Calculated properties

monoclinic strontium bismuth arsenide (Sr₃BiAs) (space group P2₁/c)
functional: r2SCAN shifted to the HSE06 gap+SOC
calculated onset above band gap: 0.30 eV
onset of direct absorption at 10 per μm: 1.51 eV
direct absorption at 589 nm: 22 per μm
efficiency of an ideal solar cell 0.5 μm thick by direct absorption: 20.0 %

monoclinic Yb(O₂)F₂ (space group C2/m)
functional: r2SCAN+rVV10 shifted to the HSE06 gap
calculated onset above band gap: 0.18 eV
onset of direct absorption at 10 per μm: 2.56 eV
direct absorption at 589 nm: 0.00 per μm
efficiency of an ideal solar cell 0.5 μm thick by direct absorption: 10.4 %